Simulation summary

| Formula | Space group | Case | Method | E$_{vac}$ − E$_F$ [eV] |
|---|---|---|---|---|
| SrCa$_2$Mg$_2$Ga$_2$(11$\bar{2}$0) slab | R$\bar{3}$m, No. 166 | 7.3 Å thick | r2SCAN meta-GGA | 3.23 |
| Au$_2$Cu$_3$Al$_2$ | - | (001) film, thickness: approx. 13 Å, indexing: ordered cell | TASK | 4.05 |